Within GGA-PBEsol, hexagonal molybdenum phosphide is found to have a formation energy of -0.76 eV per atom.